Simulation summary

MgCaTe₂ (P4/mmm)
functional: r²SCAN
mean atomic volume: 29.7 Å³/atom

WRu₂Ni (P4/mmm), same cell size and shape as NbRu₂Ni
functional: r2SCAN+rVV10
near-Fermi-level density of states (DOS, window half-width ≈ 0.2 eV): 0.549 states/eV per atom
Fermi-surface average of vF: 4.827 10⁵ m/s
maximum local spin moment: 0.000 Bohr magnetons

ordered Cd₀.₂₅Zn₀.₇₅WO₄ (P2), biaxially strained by +1% in the (100) plane
functional: GGA-PBEsol
theoretical energy band gap: 2.83 eV

MoRh (Cmmm)
functional: GGA-PBEsol
near-Fermi-level density of states (DOS, window half-width ≈ 0.2 eV): 0.919 states/eV per atom
Fermi-surface average of vF: 3.487 10⁵ m/s
orientationally averaged unscreened plasma frequency: 5.342 eV
direction-averaged ρλ: 8.030 10⁻¹⁶ Ω m²

ordered InSe₀.₅S₀.₅ (Cm)
functional: rev-vdW-DF2
mean atomic volume: 25.4 Å³/atom

Ba₂HgAsSb (P2₁/m)
functional: r²SCAN
remark: doubtful
electron effective mass: 0.27 mₑ

BaSr₂Pb₃Se₄S₂ (C2)
functional: GGA-PBEsol
mean high-frequency relative permittivity: 8.272
long-wavelength index of refraction (isotropic average): 2.876

Fr₂CsScF₆ (I4/m)
functional: GGA-PBEsol
remark: doubtful: the cell is unstable against strain in DFT
elastic tensor component C11: 42.20 GPa
elastic tensor component C12: 26.11 GPa
elastic tensor component C13: 22.13 GPa
elastic tensor component C33: 63.40 GPa
elastic tensor component C44: -17.51 GPa

Ge₅Si (P3̄m1)
functional: PET-OMAD-S (machine-learned potential)
isotropic average of the lattice thermal conductivity tensor at room temperature: 28.11 W m-1 K-1
lattice thermal conductivity perpendicular to the c axis at room temperature: 31.36 W m-1 K-1
lattice thermal conductivity parallel to c (300 K): 21.61 W m-1 K-1
direction-averaged lattice contribution to the thermal conductivity at room temperature with every element isotopically pure: 31.33 W m-1 K-1

Na₂YBiO₄ (P2/m)
functional: GGA-PBEsol
remark: doubtful: two programs disagree under PBEsol
static k value: 37.7

BaCaGeS₄ (P2₁/m)
functional: evGW0@r2SCAN
theoretical energy band gap: 4.42 eV

molybdenum dioxydibromide (MoO₂Br₂) (Cc)
functional: HSE06
theoretical energy band gap: 2.11 eV

Mg₃Ni₂Pd₄Sb₃ (Imm2)
functional: r²SCAN
formation energy per atom: -0.44 eV/atom

chalcopyrite-type ZGP, biaxially strained by -1% in the (110) plane
functional: GGA-PBEsol
lowest zone-center optical phonon frequency (negative if imaginary): 91.25 cm⁻¹

Ga₈AsN₇ (P3m1)
functional: HSE06
theoretical energy band gap: 1.61 eV

SrCa2Ga4 (Immm), +3.6% biaxial strain in the (001) plane
functional: r²SCAN
remark: doubtful: the k-mesh, or the interpolation on it, may be too coarse; without LO-TO splitting
maximum zone-center phonon frequency (no LO-TO splitting): 203 cm⁻¹